Compound; Space group; System; observed; Theory; Remark; Magnetic moment [μB per atom]
D019 Fe₃Ge; P6₃/mmc, hexagonal; all spins aligned parallel; Fe3Ge (ε (hexagonal), P63/mmc): saturation moment per atom = 1.65 μB; TM; -; 1.62
cubic triiron tetraselenide; Fd3̄m, cubic; -; Fe3Se4 (ordered NiAs type, C2/m): saturation moment per atom = 0.0986 μB; PBEsol; not the ground state; 0.53
MoCrRuB2; Pnnm; -; -; PBE; -; 0.00
β-chromium orthophosphate; -; in the ferromagnetic phase; -; HSE06; -; 0.50
hexagonal VPd₃; P6₃/mmc, hexagonal; -; -; HSE06; -; 0.00
monoclinic Co₂PdNi₂; C2/m, monoclinic; -; -; r²SCAN; -; 1.11
tetragonal Pd₆NiBi; P4/mmm, tetragonal; uniaxial strain ε = -2% along [001]; -; r²SCAN; -; 0.23
B2 cobalt monosilicide; -; uniaxial strain ε = +1% along [111]; -; WC; -; 0.24
tetragonal Cs₅CoSeO₂; P4/mmm, tetragonal; -; -; AM05+U+SOC; -; 0.22
rhombohedral manganese(III) bromide; R3̄, rhombohedral; in the ferromagnetic phase; -; r²SCAN; -; 1.00
VMo2PtTe8; P2/m; -; -; LDA; -; 0.12
trigonal ordered Mg₀.₅Zn₁.₅CuO₃; P31m, trigonal; -; -; r²SCAN; -; 0.17